Calculated properties

[PBEsol] P on the W site at the (112)[1-10] symmetric tilt grain boundary in C11b WSi2, one solute atom per 0.82 nm² (remark: not checked against measurements; the solute relaxes over 1 Å off that site): segregation energy from a substitutional site in bulk WSi2 (negative if bound) (most stable site) = -2.29 eV
[r2SCAN] Cl substituting for W at the coincidence interface of tetragonal WSi2(110) with Ti-terminated TiN(111), substituting for W 0.4 Å from the interface plane, one solute atom per 0.71 nm², matched at 4:9 surface cells, rotated by 0.2°, TiN strained by 1.2% and 0.4% (remark: not checked against measurements; an idealized interface, with no sites tried inside the TiN; the solute relaxes over 1 Å off that site): segregation energy from a substitutional site in bulk WSi2 (negative if bound) = -1.89 eV